Simulation summary

B solute atom at the Σ3 (112) symmetric tilt grain boundary about [1-10] in fcc Ir, 1 solute atom per 0.72 nm²
functional: DFT-r2SCAN
remark: not checked against measurements
FS segregation energy with the solute in its most stable site on either fracture surface, interstitial site in bulk Ir as zero (negative = bound): -2.08 eV

N at the Ir(111)/TiN(111) coincidence interface with Ti-terminated TiN, one solute atom per 1.02 nm², with TiN strained 0.8% and 0.8% to fit a 16:13 surface-cell match at 13.9° rotation
functional: DFT-r2SCAN
remark: not checked against measurements; an idealized interface, with no sites tried inside the TiN; the conductor would break within itself first
free-surface segregation energy from an interstitial site in bulk Ir (negative if bound), solute on the Ir fracture surface: -3.10 eV

N solute at the CSL-matched Ir(111)‖Ti(0001) interface, 1 solute per 1.02 nm², 16:13 surface unit cell match, twist angle 13.9°, Ti strain 2.7% and 2.7%
functional: DFT-r2SCAN
remark: not checked against measurements; an idealized interface, with no sites tried inside the Ti; the interface's composition is only metastable; a lower structure may exist; the conductor would break within itself first
free-surface segregation energy from an interstitial site in bulk Ir (negative if bound) (solute on the Ti fracture surface): -6.03 eV